Calculated properties

(001) pseudobrookite-type Sc₂TiO₅ surface, 5.0 Å slab | DFT-LDA | electron affinity 2.21 eV
(010) PbSnS₂ surface (C2/m, No. 12), 6.2 Å slab | DFT-LDA | electron affinity 4.09 eV
(100) Pb₂SeTe surface (P4/nmm, No. 129), 8.9 Å slab | GGA-PBEsol | electron affinity 3.89 eV
Pb3SSeTe (P21/m), (110) surface, 7.7 Å film | HSE | electron affinity 3.22 eV
MgPSe₃, Si replacing P (Si_P) in a sheet, doped with 12.5% silicon | HSE03 | electron affinity 6.46 eV
(010) Pb₃TeO₄I₂ surface (Amm2, No. 38), 8.6 Å slab | HSE | electron affinity 4.52 eV
Hf₂SnSe₆, vanadium replacing Sn in a sheet, substitution level 1/4 | r²SCAN | electron affinity 5.83 eV
(112̄0) InAl₂P₂Sb surface (P3m1, No. 156), 6.1 Å slab | HSE12 (remark: doubtful: this k-mesh is coarse for a metal) | electron affinity 4.58 eV